Computed values

LDA predicts that RbNbO₃ in R3m has a hole effective mass (harmonic mean over directions) of 1.743 m_0.
r²SCAN gives a neutral In interstitial in LaAgIn5 in P4/mmm (28-atom cell) a DOS within ~0.4 eV of E_F of 0.420 states/eV per atom.
LDA gives a neutral missing Ge atom (next to 1 Si and 3 Sn) in SnSiGe₂ in P3m1 (relative to the pure elements, supercell of 32 atoms) (remark: doubtful: it includes the strain energy of another functional's geometry) a defect formation energy of 1.5 eV.
GGA-PBEsol predicts that neutral interstitial Se in PtNi₅Se₈ in I-4m2 (relative to the pure elements, supercell of 28 atoms) has a defect formation energy of 2.3 eV.
r²SCAN predicts that La₂CuZn₄Ga₃ in C222 has an a of 6.056 angstrom, a unit cell dimension b of 6.073 angstrom and a c lattice constant of 10.42 angstrom.
r²SCAN gives a (110)-oriented surface of Hf₅Zn in P4/mmm (6.7 Å thick) a surface energy of 1.8 J m-2.
HSE gives a neutral missing Cl atom (site 1 of 2) in orthorhombic CsPbCl₃ in Pnma (40-atom host supercell) a computed largest energy gap near the Fermi level of 2.329 eV and a computed ε(lowest unoccupied) − ε(highest occupied) of 0.000 eV.
GGA-PBEsol predicts that Cd substituting for Ca in CaPd3Au2 in P6/mmm (1 in 6) has a DOS within ~0.4 eV of E_F of 0.589 states/eV per atom.
GGA-PBEsol predicts that Sn incorporated on the As sublattice (site 2 of 2) in Cs₂As₃ in Fmmm (1 out of 18) (remark: doubtful: the moment doesn't fit the electron count, so bands are partly filled on this k-mesh) has a computed ε(lowest unoccupied) − ε(highest occupied) of 0.000 eV.
r²SCAN gives Mg substituting for W in WAl5 in P6322 (1 in 8) an a of 4.883 angstrom, a c lattice constant of 8.902 angstrom, an average distance from the impurity site to the 12 nearest atoms of 2.851 angstrom and a relative variation of the volume per atom of 1.376 %.
r²SCAN predicts that C incorporated on the O sublattice (6-fold site) in Ba₃SrTa₂O₉ in P-3m1 (dopant: C, 11.1%) (remark: doubtful: differences from other cells or methods may come from unequal k-meshes, smearings or other settings) has a largest atomic spin magnetic moment of 1.246 μ_B.
HSE12s predicts that a (100) slab of MgLa₂P₂ (approximately 12 Å thick, indexed in the unit cell of the ordered structure) has a DOS within ~0.2 eV of E_F of 0.353 states/eV per atom.
HSE gives Ta incorporated on the In sublattice in Pd₃In in Pm-3m (1 out of 8) a DOS within ~0.4 eV of E_F of 0.418 states/eV per atom.
r²SCAN predicts that a neutral missing Ba atom (16-fold site) in Ba₃Au₂In₇ in C2/m (relative to the pure elements, supercell of 36 atoms) (remark: doubtful: it includes the strain energy of another functional's geometry) has a defect formation energy of 2.0 eV.
SOGGA predicts that a (001)-oriented surface of Sc₈Ta in I4/mmm (9.0 Å thick) has a work function φ of 3.1 eV.
r2SCAN+rVV10 predicts that a (101)-oriented surface of NaTlO₂ in I4₁/amd (8.5 Å thick) has an ionisation energy of 4.9 eV.